Computed values

| formula | theory | shortest bond from adsorbate C to surface Rh [Å] | longest C-H bond length within the adsorbate [Å] | longest C-C bond length within the adsorbate [Å] |
|---|---|---|---|---|
| CHCCH adsorbed on Rh(100) | rev-vdW-DF2 | 2.05 | 1.10 | 1.39 |